Formula  Space group  System  Theory  Remark  Result
tetragonal Ru₄Ni₃PtAl₈  I4/mmm, #139  -  SevenNet-l3i5 (machine-learned potential)  -  V/N 13.2 Å³ per atom
CaInF₆  -  film with its surfaces parallel to the (001) planes, ≈13 Å thick, F → Br substitution at the outermost F sites  r²SCAN  -  WF 8.07 eV
hexagonal SrAgBi  P6₃mc, #186  (11-20) face, film thickness 9.8 Å  HISS  -  theoretical E_g 0.55 eV
rhombohedral BaPdAg₂Ga₄  R-3m, #166  (10-10) face, film thickness 6.3 Å  MACE-MPA-0 (machine-learned potential)  -  E_surf 0.68 J m⁻²
V4AlSe8  F-43m  -  GGA-PBEsol  -  net magnetization 0.38 μB per atom
Mg3Y2Au4  -  (10-10) film, about 8 Å thick (on the ordered crystal's own axes)  rev-vdW-DF2  -  theoretical E_g 0.00 eV
Mg2IrZn2  C2/c  (110) surface, 8.5 Å film  WC  -  WF 3.74 eV
tetragonal Zn₂GeTe₄  I-42m, #121  (101) face, film thickness 21.3 Å  GGA-PBEsol  -  ionization energy 5.12 eV
orthorhombic CaV₂O₅  Pmmn, #59  lanthanum on the calcium site (La(Ca)), substitution level 1/4  GGA-PBEsol  -  lattice parameter a 3.591 Å; lattice constant b 11.26 Å; unit cell dimension c 4.898 Å; average nearest-neighbor distance at the 8-coordinate dopant site 2.497 Å; atomic volume change ΔΩ/Ω_0 1.166 %
PtAg3Zn4  -  (110) film, about 8 Å thick, with Au for the outermost Ag  HSE06  -  WF 4.65 eV
Al3Ga5P4As4  P-1  -  PET-OMat-S (machine-learned potential)  -  ΔE_f -0.08 eV atom⁻¹
monoclinic ordered Sn₀.₂Si₀.₈  C2/c, #15  arsenic on the silicon site (AsSi) (site 2 of 4), substitution level 1/24  r²SCAN  -  lattice parameter a 5.663 Å; lattice constant b 28.36 Å; unit cell dimension c 3.991 Å; average nearest-neighbor distance at the 4-coordinate dopant site 2.556 Å; atomic volume change ΔΩ/Ω_0 0.122 %
rhombohedral Cu₃Al₄  R-3m, #166  (11-20) face, film thickness 7.0 Å  r2SCAN+D3(BJ)  -  WF 4.42 eV
Pt2ZnSi2  C2/m  Ge substituting for Si, 8.33% Ge  GGA-PBEsol  -  density of states within about 0.4 eV of the Fermi energy 0.278 states/eV per atom
Cs2KRhF6  Fm-3m  Ba substituting for K, 1 in 4  EV93  -  net spin magnetisation per cell 0.999 μ_B; maximum local spin moment 0.279 μ_B
monoclinic Nb₄Mo₈Ir₃Rh  Cm, #8  -  HSE06  doubtful: it includes the strain energy of another functional's geometry  mixing enthalpy with respect to Ama2 NbMo₂Ir and Ama2 NbMo₂Rh -0.777 meV atom⁻¹